the Hf-Ni-Ga compound Hf2NiGa3 in Cm was studied in the bands' velocities (r²SCAN, with PBEsol's spin-orbit correction), where its bare plasma frequency from the r2SCAN functional, after any correction for spin-orbit effects equals 3.47 eV.
The (210) face of magnesium cadmium selenide (MgCd3Se4) in P-43m was studied in r2SCAN meta-GGA, where its specific surface energy equals 0.49 J/m².
Within r²SCAN+rVV10, InZnAsTe in I212121 is found to have a density ρ of 5.65 g/cc, a decomposition energy (negative if stable) of 37 meV atom⁻¹ and a cohesive energy (E_coh) of 2.88 eV atom⁻¹.
cadmium aluminum oxide (CdAl4O7) in C2/c was studied in r2SCAN meta-GGA, where its κ_lat along the a axis at 300 K from the phonon Boltzmann equation in r2SCAN equals 7.60 W/m·K, its κL along b at 300 K (r2SCAN, phonon BTE) equals 7.43 W/m·K, its κL,c(300 K) from DFT (r2SCAN) + phonon BTE equals 9.77 W/m·K, its phonon mean free path at 50% cumulative lattice thermal conductivity at 300 K (BTE, r2SCAN) equals 51.7 nm, its directionally averaged lattice thermal conductivity κl at 300 K for a monoisotopic composition (Peierls–Boltzmann equation, r2SCAN) equals 8.49 W/m·K and its fractional four-phonon contribution to the inverse lifetime of heat-carrying phonons at 300 K from Boltzmann transport theory at the r2SCAN level equals 4.7 %.
Within r²SCAN, from the elastic constants, calcium zinc oxide (Ca5ZnO6) in C2/m is found to have a polycrystalline longitudinal sound velocity of 7.53 km s⁻¹, a polycrystalline transverse sound velocity of 4.27 km s⁻¹ and a Debye characteristic temperature from elastic data of 599 K.
Cu2GaS3 in Cc (temperature: 300) was studied in Boltzmann equation in PET-MAD, on a structure that the potential relaxed and DFT didn't (remark: without scattering by electrons; metallic, and in good metals electrons carry most of the heat; the lattice part leaves out scattering by electrons, so may be too high), where its average lattice thermal conductivity at 300 K from the Boltzmann transport equation with a machine-learned potential equals 14.23 W/m·K, its largest principal value of the lattice thermal conductivity tensor at 300 K (machine learning interatomic potential, phonon BTE) equals 15.84 W/m·K, its smallest eigenvalue of κ_lat (ML potential, phonon BTE, T = 300 K) equals 12.41 W/m·K, its lattice thermal conductivity anisotropy ratio κ_max/κ_min at 300 K (BTE, machine-learned potential) equals 1.28, its directionally averaged lattice thermal conductivity κL of the isotopically pure crystal at 300 K from the phonon BTE with an ML potential equals 14.39 W/m·K and its κph(300 K) along a from Boltzmann transport with a machine-learned force field equals 15.26 W/m·K.
Within r2SCAN meta-GGA, Sm2PdAs2 in P63/mmc is found to have a resistivity ρ at 300 K of 118.2 micro-ohm cm.
the Nb-Pd-Tl compound NbPd6Tl in P4/mmm was studied in r2SCAN meta-GGA, where its density ρ equals 12.20 g/cc, its decomposition energy (negative if stable) equals -13 meV atom⁻¹, its cohesive energy (E_coh) equals 4.51 eV atom⁻¹ and its D(EF) equals 0.15 per eV per atom.
the chalcopyrite SnMgP2(001) surface was studied in r2SCAN meta-GGA, where its specific surface energy equals 0.86 J/m².
holmium tin iodide (Ho2SnI2) in R-3m was studied in r²SCAN+rVV10 (remark: 4f moments left out), where its net magnetic moment μ equals 0.00 Bohr magnetons per atom.
Within r2SCAN meta-GGA, BaNa2SiS4 in I-42m is found to have an incompressibility of 37 GPa.
the MnP-type palladium monosilicide(011) surface in Pnma was studied in r2SCAN meta-GGA, where its specific surface energy equals 1.18 J/m².
rhombohedral diantimony tritelluride in R-3m was studied in r²SCAN+rVV10, where its maximum over directions of the lattice thermal conductivity (LTC) at 300 K using r²SCAN with a dispersion correction equals 2.0 W/m·K.
calcium indium germanide (Ca4In3Ge4) in C2/m was studied in r²SCAN, for the best-conducting or the mean polarisation (remark: above a zero of ε1 at 0.57 eV that is too damped to count), where its first plasmon energy Ep (best-conducting or mean polarisation) equals 12.94 eV.
Within r²SCAN, with independent particles, the Co-In-Ga compound Co6InGa5 in P-3m1 (gap: HSE06, wavelength: 365, period: 100, width: 30, height: 150) is found to have a real part of the film's complex refractive index at 365 nm of 2.52 and an extinction coefficient κ of the film at a wavelength of 365 nm of 1.49.
defect chalcopyrite Al2CdTe4 was studied in DD-r²SCANH with spin-orbit coupling, where its calculated Eg equals 2.65 eV.
Hg3TeSe2 in Cc was studied in Boltzmann equation in r²SCAN+rVV10, where its mean relative phonon linewidth at 300 K (BTE, r2SCAN) equals 22.06 %.
Within r2SCAN meta-GGA, the Y6C2N(100) surface in C2/m is found to have a specific surface energy of 1.00 J/m².
Within r²SCANh, titanium tin oxide (Ti3SnO8) in P2 is found to have a net magnetic moment μ of 0.00 Bohr magnetons per atom.
platinum digermanide in Pnnm was studied in optB86b-vdW, where its density ρ equals 10.54 g/cc, its decomposition energy (negative if stable) equals -1 meV atom⁻¹ and its D(EF) equals 0.36 per eV per atom.
Within r2SCAN meta-GGA, the HgCu2SiTe3Se(001) surface in Cm (remark: may be polar) is found to have a specific surface energy of 0.69 J/m².
Within r2SCAN meta-GGA, Ba4TiO6 in R-3c is found to have a lattice contribution to the thermal conductivity at 300 K, maximized over direction (Boltzmann equation, r2SCAN functional) of 2.38 W/m·K.
Within r²SCAN+rVV10, In2AgAsTe2 in Cc is found to have an incompressibility of 48 GPa.
Within r2SCAN meta-GGA, the γ-titanium monoaluminide(110) surface is found to have a work function of 3.98 eV.